Simulation summary

* Ti2Ni2InSb in I-42d, electrons: HSE06 + spin-orbit coupling S (300 K, doping 1e+18 cm⁻³) -551 μV/K, S (300 K, doping 1e+19 cm⁻³) -356 μV/K, S (300 K, doping 1e+20 cm⁻³) -174 μV/K, S (300 K, doping 1e+21 cm⁻³) -44 μV/K
* cubic AlIn$_3$Sb$_4$ in P-43m, p-type transport: HSE06 + spin-orbit coupling S (300 K, doping 1e+18 cm⁻³) 417 μV/K, S (300 K, doping 1e+19 cm⁻³) 226 μV/K, S (300 K, doping 1e+20 cm⁻³) 78 μV/K, S (300 K, doping 1e+21 cm⁻³) 26 μV/K